gas-phase reaction Ta(CH3)3Cl2 + HCl → Ta(CH3)2Cl3 + CH4
functional: transition-state theory with Eckart tunneling on ωB97M-V//ωB97X-D3(BJ)
remark: this method missed its lab check on rates
log10 of the reaction probability per collision (100 °C, high-pressure limit): -9.1
log10 of the reaction probability per collision (200 °C, high-pressure limit): -8.0
log10 of the reaction probability per collision (300 °C, high-pressure limit): -7.3
log10 of the reaction probability per collision (400 °C, high-pressure limit): -6.7

a-GaZnO (Ga:Zn = 1:2), Ga atom (bonded to 4 O; 3.44 Å from the defect) at an O vacancy (charge 0; the missing O was bonded to 2 Ga and 1 Zn; nearest metals Zn at 1.5 Å, Ga at 1.9 Å, Ga at 2.4 Å, Zn at 3.2 Å and Zn at 3.4 Å)
functional: HSE06 on r²SCAN geometries
remark: such values missed their lab check; a learned potential made the glass; the sign means little, as η is near 1
quadrupole coupling C_Q of ⁷¹Ga: -8.5 MHz

first transition state in the aqueous cleavage of the Si-O bond of SiF3-OZr(OH)3 (a cluster model of a silicate of Zr) by water, 3 further explicit waters, in pure water, associative path; at this point: Si-O forms and H transfer
functional: ωB97M-V/SMD//B3LYP-D4
Si-O Wiberg bond order (bond to the leaving group): 0.81
intrinsic atomic orbital charge on the central Si: 2.00 e
intrinsic atomic orbital charge on the leaving O: -0.99 e
Si-O Wiberg bond order (forming bond): 0.41

Ni3Si in Pm-3m, ordered fcc (L1_2), tensile axis ∥ [111], σij = 0 except for the axial component
functional: r2SCAN
transverse strain (along [1-10], at 1% tensile strain): -0.2 %
transverse strain (along [1-10], at 2.5% tensile strain): -0.6 %
transverse strain (along [1-10], at 5% tensile strain): -1.0 %
transverse strain (along [1-10], at 7.5% tensile strain): -1.4 %

bare Ge(100) slab with p(2×2) dimer buckling, surface Ge atom (bonded to 3 Ge, and to Al of the adsorbate; 0.2 Å below the adsorbate-free surface's top heavy atom; one of 2 alike) beside the adsorbed product of the step AlMe3 → AlMe2* + Me*, adsorbed at an areal density of 0.78/nm²
functional: r²SCAN ΔSCF on r²SCAN+rVV10 geometries
remark: its lab check passed, but had no case like this; a 3p hole stands in for the 3d one; the product may have lower forms
core-level Ge 3d5/2 binding energy (from the vacuum level of the adsorbate-free surface, calibrated to one measured line): 33.22 eV
core-level Ge 3d5/2 binding-energy shift (relative to the substrate's own line): -0.58 eV
initial-state part of the Ge 3d5/2 shift (relative to the substrate's own line): -0.61 eV
final-state (screening) part of the Ge 3d5/2 shift (relative to the substrate's own line): 0.03 eV

reactant complex (RC) of the protolysis MoO(OH)Cl3(g) + H2O(g) → MoO(OH)2Cl2(g) + HCl(g), multiplicity: singlet
functional: PBE0-D3(BJ)//ωB97X-D3(BJ)
remark: not checked against measurements
enthalpy at 298 K relative to the separated reactants: -57.7 kJ/mol

ScF3(100) at its sixfold site, reaction Sc* + TMEDA(g) → Sc(TMEDA)* (TMEDA = tetramethylethylenediamine) at a top Sc atom (originally bonded to 6 F), 1.62 nm² cell
functional: r²SCAN+rVV10
remark: not checked against measurements
reaction energy of the ligand's uptake: -2.63 eV

bare GaN(10-10) surface, surface Ga atom (bonded to 3 N, and to C of the adsorbate; 0.1 Å above the adsorbate-free surface's top heavy atom) beside intact adsorbed AlEt3, adsorbed at an areal density of 1.01/nm²
functional: PBEsol ΔSCF on r²SCAN+rVV10 geometries
remark: its lab check passed, but had no case like this; its calibration, in a metal, may not carry over; at best metastable, as a reacted form is lower
core-level Ga 2p3/2 binding energy (from the vacuum level of the adsorbate-free surface, calibrated to one measured line): 1121.63 eV